DFT results

- vacancy-ordered double perovskite Rb2SnCl6 (Fm-3m), Al substituting for Sn, 1 in 4: DFT-r2SCAN net spin moment of the cell 1 μB, largest spin moment on one atom 0.108 μB
- BN (P-6m2), substitutional S on the N site (site 1 of 2), 1 in every 18 substituted: HSEsol net spin moment of the cell 1 μB
- In₂Sc₄Y₂CN₇ (Fdd2), two widely spaced dopants: AM05 (remark: doubtful: the moment doesn't fit the electron count, so bands are partly filled on this k-mesh) net spin moment of the cell 0.714 μB, largest spin moment on one atom 0.066 μB
- MoSSe (P-6m2), neutral Mo vacancy (next to 6 S), under +0.8% of biaxial strain in the (0001) plane, 24-atom cell: PBE+D3(BJ) (remark: doubtful: the moment doesn't fit the electron count, so bands are partly filled on this k-mesh) net spin moment of the cell 1.685 μB, largest spin moment on one atom 0.250 μB
- Al₃InZn₂O₈ (Cm), substitutional Au on the Zn site (site 2 of 2), 1 in every 4 substituted: DFT-PBE net spin moment of the cell 1 μB, largest spin moment on one atom 0.250 μB
- Mo₃WS₃Se₅ (P3m1), substitutional Sb on the S site (site 2 of 3), 1 in every 9 substituted: PBE+D3(BJ) (remark: doubtful) net spin moment of the cell 0.179 μB, largest spin moment on one atom 0.023 μB
- VNbO₅ (Cm), neutral missing O atom (next to 1 Nb and 2 V), cell size N_atoms = 28: r2SCAN+rVV10 net spin moment of the cell 2 μB, largest spin moment on one atom 0.748 μB
- Al5BP6 (Cm), neutral H interstitial, 36-atom cell: DFT (LDA) net spin moment of the cell 1 μB, largest spin moment on one atom 0.236 μB
- VGaRb₄F₁₂ (P-3m1), neutral Rb self-interstitial, cell size N_atoms = 36: DFT-PBEsol net spin moment of the cell 1 μB, largest spin moment on one atom 0.571 μB
- anatase-type ZrO₂, substitutional La on the Zr site, 1 in every 18 substituted: r2SCAN+D3(BJ)-ATM net spin moment of the cell 1 μB, largest spin moment on one atom 0.119 μB
- β-Ge3N4 (P63/m), C substituting for N (site 2 of 2), 1 in 16: DFT-PBEsol net spin moment of the cell 1 μB, largest spin moment on one atom 0.422 μB
- HgP₄ (P2₁/c), neutral P on the Hg site, cell size N_atoms = 40: DFT-PBEsol net spin moment of the cell 1 μB, largest spin moment on one atom 0.150 μB
- MgCdZn2O4 (Amm2), Ag substituting for Cd, 1 in 4: DFT (LDA) net spin moment of the cell 1 μB, largest spin moment on one atom 0.298 μB
- AlGaAsSb (R3m), neutral Al on the As site, cell size N_atoms = 28: SCAN (remark: doubtful: the moment doesn't fit the electron count, so bands are partly filled on this k-mesh) net spin moment of the cell 0.870 μB, largest spin moment on one atom 0.109 μB
- ZrMnO₃ (R3c), substitutional Ga on the Mn site, 1 in every 8 substituted: DFT-PBE net spin moment of the cell 4.003 μB, largest spin moment on one atom 4.341 μB
- cubic TiSrO₃ (Pm-3m), substitutional N on the O site, 1 in every 24 substituted: DFT-PBE net spin moment of the cell 1 μB, largest spin moment on one atom 0.468 μB